Computed values

1. AgIn2Sn in R3m: PBE density of states within about 0.2 eV of the Fermi energy 0.420 states/eV per atom
2. Cd3CTe in Pmmm: LDA density of states within about 0.2 eV of the Fermi energy 0.242 states/eV per atom